Computed values

Q: What does ωB97M-V/SMD//B3LYP-D4 give for the intermediate in the aqueous cleavage of the Hf-O bond of Hf(OH)3-OHf(OH)3 (a cluster model of HfO2) by HF with H3O⁺ (3 further explicit waters, etchant at 1 mol/L, its parts already together, a path on which the metal first binds the new group; at this point: with the bond whole and a new group other than water on the metal)?
A: The Hf-O Wiberg bond order (bond to the leaving group) is 0.45, the intrinsic atomic orbital charge on the central Hf is 1.77 e, the intrinsic atomic orbital charge on the leaving O is -0.81 e and the Hf-F Wiberg bond order (new bond) is 0.68.

Q: What does ωB97M-V/SMD//B3LYP-D4 give for the second transition state in the aqueous cleavage of the Hf-O bond of HfF3-OSi(OH)3 (a cluster model of a silicate of Hf) by H2O2 (keeping its O-O bond) (3 further explicit waters, etchant at 1 mol/L, a path on which the metal first binds the new group; at this point: 2 H transfers)?
A: The Hf-O Wiberg bond order (bond to the leaving group) is 0.42, the intrinsic atomic orbital charge on the central Hf is 1.88 e and the intrinsic atomic orbital charge on the leaving O is -0.94 e.

Task: estimate the ωB97M-V/SMD//B3LYP-D4 result for the third transition state in the aqueous cleavage of the Hf-O bond of Hf(OH)3-OAl(OH)2(H2O) (a cluster model of doped or mixed HfO2) by H2O2 (keeping its O-O bond) (3 further explicit waters, etchant at 1 mol/L, a path on which the metal first binds the new group; at this point: Hf-O forms and 3 H transfers).
Answer: Hf-O Wiberg bond order (bond to the leaving group) 0.39, intrinsic atomic orbital charge on the central Hf 1.70 e, intrinsic atomic orbital charge on the leaving O -0.86 e and Hf-O Wiberg bond order (forming bond) 0.55

Q: What does ωB97M-V/SMD//B3LYP-D4 give for the first intermediate in the aqueous cleavage of the Hf-O bond of Hf(OH)3-OHf(OH)3 (a cluster model of HfO2) by H2SO4 (3 further explicit waters, etchant at 1 mol/L, its parts already together, a path on which the metal first binds the new group; at this point: with the bond whole and a new group other than water on the metal)?
A: The Hf-O Wiberg bond order (bond to the leaving group) is 0.48, the intrinsic atomic orbital charge on the central Hf is 1.74 e and the intrinsic atomic orbital charge on the leaving O is -0.81 e.